monoclinic gold aluminum sulfide AuAlS2 [P2/c] by HSE06 → theoretical lowest direct band-gap energy E_dir 2.204 eV